DFT results

C_i near the SiO$_2$/4H-SiC(1$\bar{1}$00) interface, 0.6 Å into the amorphous SiO$_2$ layer from interface #2, charge-+2 geometry bonded to 1 C + 1 O, charge--2 geometry bonded to 1 C + 2 Si | HISS (remark: one site in one model; shallow levels aren't counted) | favored charge state with the Fermi energy at the 4H-SiC VBM 2 e | stable charge state at the CBM of 4H-SiC -1 e